Simulation summary

hexagonal SrAuAs (#187), ε$_{biax}$ = +2.4% in the (0001) plane by HSE03+SOC => density of states within about 0.2 eV of the Fermi level 0.113 states/eV per atom, energy relative to the unstrained cell 15.64 meV/atom, mean in-plane stress, positive in tension 4.072 GPa
W4Fe5Ge (P4/mmm) by TPSS => density of states within about 0.2 eV of the Fermi level 0.749 states/eV per atom, spin polarisation near the Fermi level 60.61 %, largest spin moment on one atom 1.852 μB